We ran PBEsol+DMFT on a sheet of LiCrBr4 in P2/m (2 layers) and found that its largest lasting magnetic moment of any d shell in the paramagnetic regime is 3.160 Bohr magnetons and its largest instantaneous d-shell moment m_inst is 3.331 Bohr magnetons. When Co replacing In (Co_In) (next to 1 Ga and 3 S) in Ga1 In1 S1 Se1 in R3m, No. 160 (25% Co-doped) is calculated with PBEsol+DMFT, the largest lasting magnetic moment of any d shell in the paramagnetic regime is 0.736 Bohr magnetons and the largest instantaneous d-shell moment m_inst is 1.627 Bohr magnetons. We ran PBEsol+DMFT on chromium monosilicide in P4/nmm, No. 129 and found that its largest lasting magnetic moment of any d shell in the paramagnetic regime is 0.112 Bohr magnetons, its largest instantaneous d-shell moment m_inst is 1.882 Bohr magnetons and its quasiparticle mass enhancement is 1.218. When a neutral Ru antisite on the Rh site (Ru_Rh) (site 1 of 2) in Al4 Rh3 Ru1 in Pmmm, No. 47 (32-atom host supercell) is calculated with PBEsol+DMFT, the largest lasting magnetic moment of any d shell in the paramagnetic regime is 0.043 Bohr magnetons and the largest instantaneous d-shell moment m_inst is 1.358 Bohr magnetons. When a (101) slab of Br2 Cl4 K2 Mn1 in I4/mmm, No. 139 (11.3 Å thick film) is calculated with PBEsol+DMFT, the largest lasting magnetic moment of any d shell in the paramagnetic regime is 3.305 Bohr magnetons and the largest instantaneous d-shell moment m_inst is 3.512 Bohr magnetons. When As2 Ni1 Sr1 V1 in I4̄m2, No. 119 is calculated with PBEsol+DMFT, the largest lasting magnetic moment of any d shell in the paramagnetic regime is 1.009 Bohr magnetons and the largest instantaneous d-shell moment m_inst is 2.131 Bohr magnetons. When Sr replacing Mg (Sr_Mg) in Ca1 H6 Mg1 Ru1 in F4̄3m, No. 216 (substituted fraction x = 1/8) is calculated with PBEsol+DMFT, the largest lasting magnetic moment of any d shell in the paramagnetic regime is 0.030 Bohr magnetons and the largest instantaneous d-shell moment m_inst is 1.205 Bohr magnetons. When vanadium replacing Co in CsCl-type cobalt aluminide (substituted fraction x = 1/16) is calculated with PBEsol+DMFT, the largest lasting magnetic moment of any d shell in the paramagnetic regime is 2.403 Bohr magnetons and the largest instantaneous d-shell moment m_inst is 2.831 Bohr magnetons. We ran PBEsol+DMFT on a (112̄0) slab of Mn2 Si1 Y1 in R3m, No. 160 (7.7 Å thick film) and found that its largest lasting magnetic moment of any d shell in the paramagnetic regime is 2.472 Bohr magnetons and its largest instantaneous d-shell moment m_inst is 2.949 Bohr magnetons. When Fe replacing Co (Fe_Co) in Co1 Ge1 Pd1 in P6̄2m, No. 189 (substituted fraction x = 1/9) is calculated with PBEsol+DMFT (remark: not the ground state), the largest lasting magnetic moment of any d shell in the paramagnetic regime is 2.637 Bohr magnetons and the largest instantaneous d-shell moment m_inst is 2.778 Bohr magnetons. We ran PBEsol+DMFT on a neutral vacancy on the Rh sublattice (V_Rh) (site 2 of 2) in Mn1 Nb1 Rh6 in P4/mmm, No. 123 (32-atom host supercell) and found that its largest lasting magnetic moment of any d shell in the paramagnetic regime is 3.824 Bohr magnetons and its largest instantaneous d-shell moment m_inst is 3.958 Bohr magnetons. When D022 VPt₃ in I4/mmm, No. 139 is calculated with PBEsol+DMFT, the largest lasting magnetic moment of any d shell in the paramagnetic regime is 0.606 Bohr magnetons, the largest instantaneous d-shell moment m_inst is 1.951 Bohr magnetons and the quasiparticle mass enhancement is 1.369. We ran PBEsol+DMFT on the (010) surface of Fe2Pd7 in Fmmm (11.3 Å film) and found that its largest lasting magnetic moment of any d shell in the paramagnetic regime is 3.029 Bohr magnetons and its largest instantaneous d-shell moment m_inst is 3.133 Bohr magnetons. We ran PBEsol+DMFT on As1 Hf2 Ni1 P1 in P6₃/mmc, No. 194 and found that its largest lasting magnetic moment of any d shell in the paramagnetic regime is 0.011 Bohr magnetons, its largest instantaneous d-shell moment m_inst is 0.965 Bohr magnetons and its quasiparticle mass enhancement is 1.019. When P replacing S (P_S) (site 1 of 5) in S5 Se3 V2 W2 in P3m1, No. 156 (6.67% P-doped) is calculated with PBEsol+DMFT, the largest lasting magnetic moment of any d shell in the paramagnetic regime is 0.542 Bohr magnetons and the largest instantaneous d-shell moment m_inst is 1.846 Bohr magnetons. When Ni replacing Ir (Ni_Ir) (next to 10 Ir and 2 Mn) in Ir8 Mn1 in I4/mmm, No. 139 (substituted fraction x = 1/24) is calculated with PBEsol+DMFT, the largest lasting magnetic moment of any d shell in the paramagnetic regime is 1.297 Bohr magnetons and the largest instantaneous d-shell moment m_inst is 2.435 Bohr magnetons.